SnSi5C6 (P3m1)
functional: GGA-PBEsol
linear birefringence (e-ray index minus o-ray index): 0.086

Ge2O8TiZr (I-4)
functional: GGA-PBEsol
remark: doubtful: two programs disagree under PBEsol
linear birefringence (e-ray index minus o-ray index): -0.099

Th3P4-type Hf3N4
functional: GGA-PBEsol
linear birefringence (e-ray index minus o-ray index): 0.000

F6PtZn (R-3), cell parameters taken from PtHgF6
functional: r²SCAN
remark: doubtful: two programs disagree under PBEsol
linear birefringence (e-ray index minus o-ray index): 0.063

Be2S4SeZn3 (I-4m2)
functional: GGA-PBEsol
linear birefringence (e-ray index minus o-ray index): 0.017

GaO4V (I4_1/amd), at 6 GPa
functional: GGA-PBEsol
remark: doubtful: two programs disagree under PBEsol
linear birefringence (e-ray index minus o-ray index): 0.095

Cd3Se4Zn (P-43m), at 10 GPa
functional: DFT-LDA
linear birefringence (e-ray index minus o-ray index): 0.000

LuGaB2O6 (R-3)
functional: GGA-PBEsol
linear birefringence (e-ray index minus o-ray index): -0.099

BiF6Sc (R-3)
functional: r²SCAN
linear birefringence (e-ray index minus o-ray index): 0.000

Sc2InAl2N5 (R3m)
functional: r²SCAN
remark: doubtful: two programs disagree under PBEsol
linear birefringence (e-ray index minus o-ray index): -0.038

SnSr2 (Fm-3m)
functional: HLE16
linear birefringence (e-ray index minus o-ray index): 0.000

CsK2Nb3O9 (P3m1)
functional: GGA-PBEsol
linear birefringence (e-ray index minus o-ray index): -0.130

Al4AsP3 (R3m)
functional: GGA-PBEsol
linear birefringence (e-ray index minus o-ray index): -0.002

Cs2F6GaRb (R-3)
functional: r²SCAN
linear birefringence (e-ray index minus o-ray index): 0.000

O3PbSi (Pm-3m), under biaxial strain of -4.5% in the (001) plane
functional: GGA-PBEsol
remark: doubtful: two programs disagree under PBEsol
linear birefringence (e-ray index minus o-ray index): -0.067
experimental value: unstrained O3PbSi (alamosite, P2/c): size of the birefringence 0.021 (single crystal, at 589 nm)

2H-CuO2Y, +1.6% [0001] uniaxial strain
functional: GGA-PBEsol
remark: doubtful: two programs disagree under PBEsol
linear birefringence (e-ray index minus o-ray index): -0.119

BrH3Sr2 (P-3m1)
functional: BLYP
remark: doubtful
linear birefringence (e-ray index minus o-ray index): -0.084

Ca2Zn2OSe2F2 (I4/mmm)
functional: r²SCAN
remark: doubtful: two programs disagree under PBEsol
linear birefringence (e-ray index minus o-ray index): -0.202

Al3Ga2N5 (R3m)
functional: GGA-PBEsol
linear birefringence (e-ray index minus o-ray index): -0.005

zinc-blende SeZn (F-43m), at 0.5 GPa
functional: DFT-LDA
linear birefringence (e-ray index minus o-ray index): 0.000

Ruddlesden-Popper Ba2O4Pb (I4/mmm)
functional: GGA-PBEsol
remark: doubtful: two programs disagree under PBEsol
linear birefringence (e-ray index minus o-ray index): 0.032

As2BrCa4H (R-3m)
functional: GGA-PBEsol
remark: doubtful: two programs disagree under PBEsol
linear birefringence (e-ray index minus o-ray index): -0.125

GeHfO4 (I4_1/amd)
functional: GGA-PBEsol
linear birefringence (e-ray index minus o-ray index): 0.126

CdHfN2 (R-3m)
functional: GGA-PBEsol
remark: doubtful: two programs disagree under PBEsol
linear birefringence (e-ray index minus o-ray index): -0.227

IrNbPb (F-43m)
functional: AK13
linear birefringence (e-ray index minus o-ray index): 0.000

O5Sc2Sr3Te (P4/mmm)
functional: r²SCAN
remark: doubtful: two programs disagree under PBEsol
linear birefringence (e-ray index minus o-ray index): -0.014

KNb3O9Rb2 (P3m1)
functional: GGA-PBEsol
linear birefringence (e-ray index minus o-ray index): -0.112

TlPF6 (R-3m), +1.6% biaxial strain in the (0001) plane, other dimensions held
functional: r²SCAN
remark: doubtful: two programs disagree under PBEsol
linear birefringence (e-ray index minus o-ray index): 0.034

RbHS (I4/m)
functional: GGA-PBEsol
remark: doubtful: two programs disagree under PBEsol
linear birefringence (e-ray index minus o-ray index): -0.100

F3H5Sr4 (P-43m)
functional: GGA-PBEsol
linear birefringence (e-ray index minus o-ray index): 0.000

AlBBa2MgO6 (R3m)
functional: GGA-PBEsol
remark: doubtful: two programs disagree under PBEsol
linear birefringence (e-ray index minus o-ray index): -0.046

AlIn2N6Sc3 (P-3m1)
functional: GGA-PBEsol
remark: doubtful: two programs disagree under PBEsol
linear birefringence (e-ray index minus o-ray index): -0.045